First-principles data

r2SCAN run on YCo2SiP [I4mm] finished: interband contribution to ε_2 at 0.5 eV = 36, interband contribution to ε_2 at 0.75 eV = 35, interband contribution to ε_2 at 1 eV = 22, interband contribution to ε_2 at 1.25 eV = 14, interband contribution to ε_2 at 1.5 eV = 14, interband contribution to ε_2 at 2 eV = 11
r2SCAN run on ordered CuGa0.5Al0.5Se2 [I-42m, No. 121] finished: density of states effective mass for electrons = 0.13 mₑ, 300 K effective density of conduction-band states N_C = 1.1e+18 per cm³, energy distance from the lowest conduction band to the next = 1.24 eV, hole effective mass = 0.73 mₑ, hole DOS mass m_dh = 1.5 mₑ, N_v at room temperature = 4.6e+19 per cm³